Q: What does DFT-r2SCAN give for ordered CaMg0.5Zn3.5 (space group P-4m2)?
A: The CIELAB lightness L* is 89, the CIE 1976 a* coordinate is 1, the CIE 1976 b* coordinate is 14 and the C* (CIELAB color) is 14.

Q: What does DFT-r2SCAN give for Co2SnAs (space group P21/c)?
A: The total magnetic moment per atom is 0.00 μ_B/atom.

Task: estimate the DFT-r2SCAN result for Fe-57 Mossbauer data on full-Heusler Fe2TaAl (space group Fm-3m).
Answer: isomer shift (IS) at the Fe site relative to α-Fe 0.01 mm/s and Fe Mössbauer ΔEQ 0.00 mm/s

Q: What does r2SCAN+rVV10 give for Ba2AuAl (space group R3m)?
A: The optical absorption per unit volume of a small spherical particle in water between 400 and 700 nm is 46 μm²/μm³ and the optical absorption per unit volume of a small spherical particle in water between 700 and 1350 nm is 7.0 μm²/μm³.

Task: estimate the DFT-r2SCAN result for NdAsS (space group Pnma).
Answer: CIELAB lightness L* 71, CIE 1976 a* coordinate -3, CIE 1976 b* coordinate 5 and C* (CIELAB color) 6

Q: What does DFT-r2SCAN give for Bi2MgIrO6 (space group P21/c)?
A: The C11 is 177 GPa, the C12 is 82.7 GPa, the C13 is 63.7 GPa, the C22 is 164 GPa, the C23 is 68.0 GPa and the C33 is 187 GPa.

Q: What does DFT-r2SCAN give for K2LiInP2 (space group Cmce)?
A: The enthalpy of formation is -0.67 eV/atom.

Task: estimate the r2SCAN+U result for NaIn2UI6 (space group R3).
Answer: mean net atomic charge of Na from Bader analysis 0.88 e, mean net atomic charge of In from Bader analysis 0.67 e, mean net atomic charge of U from Bader analysis 1.88 e and mean net atomic charge of I from Bader analysis -0.68 e

Task: estimate the r2SCAN+U result for Mg2NiWO6 (space group P2_1/c).
Answer: average Bader volume of Mg 4.9 Å³, average Bader volume of Ni 8.7 Å³, average Bader volume of W 8.3 Å³ and average Bader volume of O 12.4 Å³

Task: estimate the r2SCAN+rVV10 result for C7H3AsF8N4S3 (space group P-1).
Answer: volume per atom 12.7 A^3/atom

Task: estimate the DFT-r2SCAN result for La2Pt4BiSb3 (space group P-4m2).
Answer: product of resistivity and electron mean free path along the least favourable axis 49.5 ×10⁻¹⁶ Ω m²

Q: What does DFT-r2SCAN give for YAuZn3 (space group P21/m)?
A: The computed band gap with SOC is 0.00 eV.

Task: estimate the DFT-r2SCAN result for Nb2W3Mo2 (space group R-3m) (remark: metallic, and in good metals electrons carry most of the heat).
Answer: carrier thermal conductivity at 300 K according to the Wiedemann–Franz law 130 W/m-K, K/μ 2.29, speed of sound (longitudinal) 5.57 km/s, shear wave velocity 2.93 km/s, mean sound velocity vm 3.27 km/s, Debye temperature θD 384 K and minimum lattice thermal conductivity κ_min 0.99 W/m-K

Experimentally, LaGeBO5 (phase not stated) has a refractive index of 1.8925 (single crystal, at 404.7 nm, along c, 296 K, undoped).
Task: estimate the r2SCAN shifted to the HSE06 gap result for LaGeBO5 (space group P31).
Answer: refractive index extrapolated to infinite wavelength 1.80, electronic contribution to the dielectric constant 3.25, refractive index at 589 nm 1.82, Δn (long-wavelength limit) 0.028, optical anisotropy Δn (589 nm) 0.028 and constringence 56

Q: What does r2SCAN+rVV10 give for C15H15NO3S (space group P-1)?
A: The E(VB) − E(VB−1) is 0.00 eV.

Task: estimate the DFT-r2SCAN result for ScMn5Pt6 (space group Cmmm).
Answer: average Bader volume of Sc 9.3 Å³, average Bader volume of Mn 10.5 Å³ and average Bader volume of Pt 20.0 Å³